Computed values

Compound, Space group, Theory, Calculated band gap [eV]
SrC2, I4/mcm, HSE06, 2.38